Q: What does CHGNet 0.3.0 (machine-learned potential) give for InTaS2 (11-20) [P-6m2] (8.2 Å thick film)?
A: The surface energy per unit area is 0.6 J m-2.

Q: What does LDA give for the (001) surface of NiAl2 [Immm] (4.0 Å film) (remark: doubtful: it includes the strain energy of another functional's geometry)?
A: The surface energy per unit area is 1.9 J m-2.

Q: What does rSCAN give for magnesium telluride (1 1 0) [F-43m] (6.9 Å thick film) (remark: doubtful: it includes the strain energy of another functional's geometry)?
A: The surface energy per unit area is 0.4 J m-2.

Q: What does r2SCAN give for WNb2CN2 (11-20) [P3m1] (4.4 Å thick film) (remark: doubtful: it includes the strain energy of another functional's geometry)?
A: The surface energy per unit area is 3.3 J m-2.

Q: What does PBE give for IrTiO4 (0 1 0) [Cmmm] (12.9 Å thick film) (remark: doubtful: it includes the strain energy of another functional's geometry)?
A: The surface energy per unit area is 0.9 J m-2.

Task: estimate the EAM (force field) result for the (11-20) surface of MgPb3 [P-6m2] (7.0 Å film).
Answer: surface energy per unit area 0.4 J m-2

Task: estimate the PBE result for AlIn2As3 (0 1 0) [Cc] (12.8 Å thick film).
Answer: surface energy per unit area 0.6 J m-2

Task: estimate the PET-OMAD-S (machine-learned potential) result for CsCl-type rhodium aluminide (1 1 0) (8.5 Å thick film).
Answer: surface energy per unit area 1.9 J m-2